crystal & space group & system & experiment & functional & result \\
\hline
Ba₅Sb₂P & C2/c & Mössbauer signal from 121Sb nuclei & - & r2SCAN+rVV10 & isomer shift (IS) at the Sb site relative to InSb 1.06 mm/s; Sb Mössbauer quadrupole coupling constant e²qQ -1.30 mm/s; antimony electric field gradient (Vzz) 2.96 ×10²¹ V/m²; η of the EFG at Sb 0.93 \\
melilite-type Er₂Be₂GeO₇ & - & - & - & DFT (r2SCAN) & avg. Bader vol. (Er) 12.6 Å³; avg. Bader vol. (Be) 1.3 Å³; avg. Bader vol. (Ge) 7.0 Å³; avg. Bader vol. (O) 13.3 Å³ \\
gold gallium telluride AuGaTe₄ & C2/m & - & - & r2SCAN+rVV10 & density of states at the Fermi level 0.35 per eV per atom \\
orthorhombic AgInS₂ & - & - & AgInS2 (chalcopyrite, I-42d): density = 5 g/cm³ (X-ray), bulk modulus = 54.1 GPa & DFT (r2SCAN) & shear modulus μ 14.9 GPa; Young's modulus E 41.3 GPa; Poisson's ratio 0.38; ρ 4.83 g cm⁻³; bulk modulus of elasticity 58.0 GPa; universal anisotropy index (5G_V/GR + KV/KR − 6) 0.24 \\
sodium rhodium tin oxide Na₂Rh₂SnO₆ & C2/m & - & - & DFT (r2SCAN) & avg. Bader vol. (Na) 8.2 Å³; avg. Bader vol. (Rh) 12.4 Å³; avg. Bader vol. (Sn) 10.5 Å³; avg. Bader vol. (O) 13.7 Å³ \\
Co5Cr3O16 & Cm & - & - & r2SCAN+U & average QTAIM charge of Co 1.62 e; average QTAIM charge of Cr 2.11 e; average QTAIM charge of O -0.90 e \\
Sr₅MgAg₂ intermetallic & I4/mcm & - & - & DFT (r2SCAN) & density of states at the Fermi level 0.70 per eV per atom \\
La3Ag2Al4 & C2/m & - & - & DFT (r2SCAN) & number of 3p electrons per aluminum atom in filled states 2.2; occupied Al 3p band centre relative to EF -2.10 eV \\
yttrium platinum copper germanide Y₂Pt₄CuGe₃ & P4̄m2 & - & - & DFT (r2SCAN) & volume-normalized absorption cross section of a small nanosphere in water (400–700 nm) 20 μm²/μm³; volume-normalized absorption cross section of a small nanosphere in water (700–1350 nm) 6.9 μm²/μm³ \\
TiIBr2 & Amm2 & - & - & r2SCAN+U+rVV10 & E(VB) − E(VB−1) in the spin channel of the valence-band maximum 0.00 eV \\
C₁₀H₂₀N₄O₃ & P1̄ & - & - & r2SCAN+rVV10 & number of 2p electrons per nitrogen atom in filled states 3.4; normalized first moment of the occupied N 2p projected density of states about the VBM -4.96 eV \\
Ca3Fe2N4 & Imm2 & - & - & DFT (r2SCAN) & mh* (∥ a) 5.2 m_e; b-axis hole effective mass 5.6 m_e; hole effective mass along the c axis 9.9 m_e \\